First-principles data

half-Heusler HfPtPb (space group F-43m); PBEsol; lowest optical phonon at the zone centre (negative if imaginary): 131.0 cm⁻¹
hexagonal MgNi2In (space group P6_3/mmc); PET-OMat-S (machine-learned potential); lowest optical phonon at the zone centre (negative if imaginary): 89.16 cm⁻¹
tetragonal Mg2AgGaSe4 (space group I-42m); PBEsol; lowest optical phonon at the zone centre (negative if imaginary): 42.38 cm⁻¹
BaCu2Al (space group P63/mmc); PBEsol; lowest optical phonon at the zone centre (negative if imaginary): 32.49 cm⁻¹
hexagonal RbK2Bi (space group P-6m2); PET-MAD-S 1.6 (machine-learned potential); lowest optical phonon at the zone centre (negative if imaginary): 29.91 cm⁻¹
Sc3Ru2Co (space group Cmmm); PBEsol; lowest optical phonon at the zone centre (negative if imaginary): 123.7 cm⁻¹
rhombohedral LaPd2Ga (space group R-3m); SevenNet-l3i5 (machine-learned potential); lowest optical phonon at the zone centre (negative if imaginary): 34.03 cm⁻¹
monoclinic Sc5AsSe5 (space group C2/m); MACE-MPA-0 (machine-learned potential); lowest optical phonon at the zone centre (negative if imaginary): 68.46 cm⁻¹
Ag5Sn (space group C2/m); PBEsol; lowest optical phonon at the zone centre (negative if imaginary): 70.07 cm⁻¹
RhAgTe4 (space group P2/m); PBEsol; lowest optical phonon at the zone centre (negative if imaginary): 62.78 cm⁻¹
WPd2 (space group Immm); PET-OMat-S (machine-learned potential); lowest optical phonon at the zone centre (negative if imaginary): 107.6 cm⁻¹
orthorhombic Co5Pt6Cu (space group Cmmm); r2SCAN; lowest optical phonon at the zone centre (negative if imaginary): 70.50 cm⁻¹
orthorhombic MgHg2S3 (space group Cmc2_1); PBEsol; lowest optical phonon at the zone centre (negative if imaginary): 27.02 cm⁻¹
monoclinic Rh2In5 (space group C2/m); PBEsol; lowest optical phonon at the zone centre (negative if imaginary): 64.22 cm⁻¹
MgPb2S3 (space group Immm); MACE-MPA-0 (machine-learned potential); lowest optical phonon at the zone centre (negative if imaginary): -108.8 cm⁻¹
trigonal FeCo3Pd2 (space group P3m1); PBEsol; lowest optical phonon at the zone centre (negative if imaginary): -37.50 cm⁻¹